Simulation summary

When gaseous MoH3Cp is calculated with PW6B95-D3(BJ)//ωB97X-D3(BJ), the singlet–triplet gap (ES − ET) is 0.7 kJ mol⁻¹.
When the face-centred cubic Cu(111) / F / face-centred cubic Cu(111) stack with F at 3 × 10¹⁴ cm⁻² (stacking from bottom to top, close-packed rows parallel, leads aligned) is calculated with r2SCAN (remark: this method missed its lab check; an idealized interface; the parted faces rebuild), the work of separation along the weakest cleavage plane is 2.35 J m⁻².
We ran PBEsol Born charges on the cell's unreacted O-H bonds (5, held in place) around the step O-H* + Si(nPr)Cl3 → O-Si(nPr)Cl2* + HCl on α-cristobalite SiO2(101) with 4.9 single silanols per nm² (1.6 nm² cell) (remark: not checked against measurements; the product may have lower forms; rough, from few k-points) and found that its total IR int. of their str. modes (after step, out-of-plane E-field) is 35 km/mol.
We ran transition-state theory with Eckart tunneling on PBE0-D3(BJ)//ωB97X-D3(BJ) on the gas-phase oxidative addition Ru(CO)4 + CH3CH2I → Ru(C2H5)I(CO)4 (remark: the same calculation in ωB97M-V missed its lab check on rates; may be far slower at low pressure; backside and radical paths weren't searched) and found that its log10 k_HPL at 100 °C (k in cm³/molecule/s) is -22.4, its log10 k_HPL at 200 °C (k in cm³/molecule/s) is -20.9, its log10 k_HPL at 300 °C (k in cm³/molecule/s) is -19.9 and its log10 k_HPL at 400 °C (k in cm³/molecule/s) is -19.2.
When Ag on Si's site in diamond cubic Si (Fd-3m) (charge -1, spin 1, about C3v symmetry, nucleus: Ag with 4 Si at 2.41 to 2.46 Å, part of the defect and with the most spin) is calculated with PBEsol on HSE06 geometries (remark: transition-metal guests' couplings missed their lab check; the ground state is unsure; the orbital term is left out, and may be large), the b(¹⁰⁷Ag) (A∥ = a + 2b) is 7.07 MHz.
When the reaction O-H* + Ru(tmm)(CO)3 → O-Ru(CO)3(tmm·H)* (Ru(tmm)(CO)3 = tricarbonyl(trimethylenemethane)ruthenium) at a full inhibitor layer of aniline (bound by aniline + OH* → C6H6N* + H2O; 4.5 per nm²) on amorphous Al2O3 with 7.2 OH per nm² (1.11 nm² cell) is calculated with ωB97M-V//r²SCAN+rVV10 (remark: not checked against measurements; from a constrained structure, not a true saddle; one patch of a glass that a learned potential made; the slab has a lower form), the TS energy relative to separated reactants is 8.15 eV, the transition-state energy relative to the adsorbed state is 8.68 eV and the increase in TS energy caused by the inhibitor, relative to the uninhibited surface, each at its best site is 7.50 eV.
When one carbon atom captured by a single vacancy in cubic Nb (Im-3m, cubic) (equilibrated vacancies, P_CH4 = P_H2 = 1 bar, provided no compound phase forms) is calculated with r²SCAN+rVV10 on rescaled r²SCAN geometries (remark: not checked against measurements), the log10 of the equilibrium concentration of dissolved C in atoms per host atom at 100 °C is -24.5, the log10 of the equilibrium concentration of dissolved C in atoms per host atom at 400 °C is -10.6 and the log10 of the equilibrium concentration of dissolved C in atoms per host atom at 800 °C is -4.0.
We ran a collision-limit estimate on PBE0-D3(BJ) on the gas-phase reaction GeMe3(NC4H8) → GeMe3 + NC4H8 (NC4H8: pyrrolidino) (remark: not checked against measurements) and found that its log₁₀ of the upper-bound high-pressure-limit rate coefficient in s⁻¹ at 200 °C is -13.0, its log₁₀ of the upper-bound high-pressure-limit rate coefficient in s⁻¹ at 300 °C is -7.3 and its log₁₀ of the upper-bound high-pressure-limit rate coefficient in s⁻¹ at 400 °C is -3.3.